DFT (r2SCAN) gives an In atom (bonded to 6 O; 3.78 Å from the defect) at an O vacancy holding one H (charge +1; as H on metal; the missing O was bonded to 2 Ga and 1 Zn; nearest metals Ga at 1.7 Å, Ga at 1.9 Å, Zn at 2.3 Å, Ga at 3.6 Å and In at 3.8 Å) in amorphous InGaZnO4 of low density (4.75 g/cm³) (remark: not checked against measurements; a learned potential made the glass; without the cell's charged background, about 0.2 eV higher per unit of positive charge; with the core hole its sign may differ) an initial-state chemical shift of the In 1s binding energy from its mean in the defect-free film of 0.03 eV and an In 1s binding energy shift without final-state effects, relative to the same atom in the absence of the defect of 0.16 eV. DFT (r2SCAN) gives an In atom (bonded to 5 O; 2.66 Å from the defect) at interstitial H (charge -1; as a hydroxyl; nearest metals In at 2.3 Å, Zn at 2.4 Å, Zn at 2.6 Å, In at 2.7 Å and Zn at 2.7 Å) in amorphous In-Zn oxide (In:Zn = 1:3) (remark: not checked against measurements; a learned potential made the glass; it may ionize in a larger cell; metals trap two of the electrons, and in HSE06 such forms are almost never as stable as charge +1; without the cell's charged background, about 0.2 eV higher per unit of positive charge; with the core hole its sign may differ) an initial-state chemical shift of the In 1s binding energy from its mean in the defect-free film of 0.28 eV and an In 1s binding energy shift without final-state effects, relative to the same atom in the absence of the defect of 0.32 eV. DFT (r2SCAN) gives an In atom (bonded to 6 O; 2.71 Å from the defect) at interstitial H (charge +1; as a hydroxyl; nearest metals Zn at 2.3 Å, In at 2.6 Å, In at 2.7 Å, In at 2.9 Å and In at 2.9 Å) in amorphous multicomponent oxide with In, Ga and Zn cations in a mole ratio of 2:1:1 (remark: not checked against measurements; a learned potential made the glass; without the cell's charged background, about 0.2 eV higher per unit of positive charge; with the core hole its sign may differ) an initial-state chemical shift of the In 1s binding energy from its mean in the defect-free film of 0.23 eV and an In 1s binding energy shift without final-state effects, relative to the same atom in the absence of the defect of 0.09 eV. DFT (r2SCAN) predicts that an In atom (neighbours O at 2.08, 2.15, 2.16, 2.24, 2.25 and 2.31 Å; nearest metal In at 3.17 Å) in amorphous In-Ga oxide (In:Ga = 1:1) (defect-free, quenched sample 3) (remark: not checked against measurements; a learned potential made the glass) has an initial-state chemical shift of the In 1s binding energy from its mean in the defect-free film of -0.15 eV. DFT (r2SCAN) gives an In atom (bonded to 5 O and 1 H; to 6 O without the defect; 2.28 Å from the defect) at an O vacancy holding one H (charge +1; as H on metal; the missing O was bonded to 2 In, 1 Ga and 1 Zn; nearest metals Ga at 2.0 Å, Zn at 2.2 Å, In at 2.4 Å, In at 2.6 Å and In at 2.8 Å) in amorphous multicomponent oxide with In, Ga and Zn cations in a mole ratio of 4:1:1 (remark: not checked against measurements; a learned potential made the glass; without the cell's charged background, about 0.2 eV higher per unit of positive charge; with the core hole its sign may differ) an initial-state chemical shift of the In 1s binding energy from its mean in the defect-free film of -0.01 eV and an In 1s binding energy shift without final-state effects, relative to the same atom in the absence of the defect of 0.40 eV. DFT (r2SCAN) gives an In atom (bonded to 5 O; 2.86 Å from the defect) at interstitial H (charge -1; as a hydroxyl; nearest metals In at 2.6 Å, Zn at 2.7 Å, In at 2.7 Å, In at 2.7 Å and In at 2.8 Å) in amorphous In-Ga-Zn oxide (In:Ga:Zn = 2:1:2) (remark: not checked against measurements; a learned potential made the glass; it may ionize in a larger cell; metals trap two of the electrons, and in HSE06 such forms are almost never as stable as charge +1; includes a lasting rearrangement of the glass; without the cell's charged background, about 0.2 eV higher per unit of positive charge; with the core hole its sign may differ) an initial-state chemical shift of the In 1s binding energy from its mean in the defect-free film of 0.56 eV and an In 1s binding energy shift without final-state effects, relative to the same atom in the absence of the defect of 0.04 eV.